Fe2CoNi in Fm-3m by GGA-PBE => heat of formation 0.02 eV per atom
Na4Cu2Se3 in #139 by HSE => heat of formation -0.80 eV per atom
Rb3Ag2Au5 in #65 by r²SCAN => heat of formation -0.25 eV per atom
LiBe(BH4)H2 in #9 by GGA-PBE => heat of formation -0.19 eV per atom
SrMg2FeH8 in P-3m1 by r²SCAN => heat of formation -0.43 eV per atom
Li5Co3O8 in #22 by r²SCAN+U => heat of formation -1.65 eV per atom
Sr2Cu2O5 in #55 by r²SCAN => heat of formation -1.76 eV per atom
Heusler Ru2MnSb by GGA-PBE => heat of formation -0.07 eV per atom
PtCuBe2 in #67 by r²SCAN => heat of formation -0.45 eV per atom
Cd2GeSe4 in #82 by r²SCAN+rVV10 => heat of formation -0.55 eV per atom
AgBi2F12 in #2 by r²SCAN+rVV10 => heat of formation -1.87 eV per atom
copper(II) bromide in #12 by r²SCAN+D4 => heat of formation -0.42 eV per atom; vs measured: formation enthalpy = -141.84 kJ/mol (298 K)
LuZnPSe in #186 by r²SCAN+rVV10 => heat of formation -1.28 eV per atom
Nb4Os7Si6 in #229 by GGA-PBE => heat of formation -0.38 eV per atom
VSBr3 in #35 by r²SCAN+U+rVV10 => heat of formation -0.60 eV per atom
SrLu2O2F4 in #164 by r²SCAN+rVV10 => heat of formation -4.18 eV per atom
Ni7CuAs in #136 by GGA-PBEsol => heat of formation -0.07 eV per atom
Cs2CoCl6 in #225 by r²SCAN+U => heat of formation -1.32 eV per atom
AlH2(BH4) in #50 by r²SCAN+D4 => heat of formation 0.08 eV per atom
CsCoFeO4 in #17 by r²SCAN+U => heat of formation -1.37 eV per atom
LiIrS2 in #62 by r²SCAN+rVV10 => heat of formation -0.85 eV per atom
Ra2GdBiO6 in #225 by r²SCAN => heat of formation -2.58 eV per atom
Ba(OH)2·2H2O in #6 by r²SCAN+rVV10 => heat of formation -1.47 eV per atom
YCr2O6 in #162 by r²SCAN+U => heat of formation -2.46 eV per atom
cobalt diarsenide in #61 by r²SCAN => heat of formation -0.24 eV per atom; vs measured: CoAs2 (marcasite, Pnnm): formation enthalpy = -22 kcal/mol, or -0.318 eV/atom (298 K)
SrCaZn2Si2 in #164, NSP calculation by r²SCAN => heat of formation -0.52 eV per atom
LiNbRuIn in #216 by r²SCAN => heat of formation -0.21 eV per atom
ordered Na0.5Li0.5Cl in #115 by r²SCAN0 => heat of formation -2.05 eV per atom
PH4Cl in #216 by r²SCAN+D4 => heat of formation -0.26 eV per atom; vs measured: PH4Cl (phase not stated): formation enthalpy = -145.2 kJ/mol, or -0.2508 eV/atom (298.15 K)
La3NSe3 in #62 by r²SCAN => heat of formation -2.23 eV per atom
TiHCl2 in C2/m by r²SCAN+U => heat of formation -1.25 eV per atom
Ti2RuBeP2 in P-4m2 by r²SCAN+rVV10 => heat of formation -0.99 eV per atom